Crystal, Symmetry, System, Theory, Average screening-induced shift of the indium 3d5/2 level [eV]
InO2Rb, R-3m, element: In, r2SCAN, 1.72